Computed values

1. 6H-ZnS, boron substituting for zinc (site 2 of 3), 1 in every 18 substituted: N12 calculated largest spacing between adjacent energy levels near the Fermi level 2.269 eV, calculated HOMO-LUMO energy gap ΔE_HL 0.000 eV [experiment: undoped ZnS (6H, P63mc): band gap = 3.84 eV]
2. MgScCuZn (space group F-43m), neutral zinc on the scandium site, 32-atom supercell, referenced to the pure elements: SOGGA (remark: doubtful: it includes the strain energy of another functional's geometry) E_f 1.6 eV
3. Sr3V2O8 (space group R-3m), tantalum substituting for vanadium, 1 in every 4 substituted: DFT-r2SCAN a-axis lattice constant 5.705 angstrom, lattice parameter c 20.15 angstrom, ⟨d_NN⟩ (dopant site, 4-fold coordination) 1.842 angstrom, volume change per atom 3.041 %
4. Ba3Zn4Si4 (space group Immm), neutral Si-on-Zn antisite (4-fold site), 33-atom cell: AM05 mean density of states in a window of roughly ±0.4 eV centred on E_F 0.370 states/eV per atom
5. V4Al5 (001) (space group I4/mmm), film thickness 3.5 Å: DFT-r2SCAN average nearest-neighbour interatomic distance 2.536 angstrom, slab thickness between the outermost nuclei 2.026 angstrom, shortest interatomic distance 2.347 angstrom
6. InI2 (space group Pnna), (001) surface, 16.6 Å film: AM05 (remark: doubtful: it includes the strain energy of another functional's geometry) surface energy per unit area 0.0 J m-2
7. CdGeTeO6 (space group P312), fluorine substituting for oxygen, 1 in every 18 substituted: r²SCAN+D3(BJ)-ATM calculated largest spacing between adjacent energy levels near the Fermi level 1.860 eV, calculated HOMO-LUMO energy gap ΔE_HL 0.000 eV
8. RbCl2 (space group I4/mmm): WC calculated largest spacing between adjacent energy levels near the Fermi level 2.583 eV, calculated HOMO-LUMO energy gap ΔE_HL 2.583 eV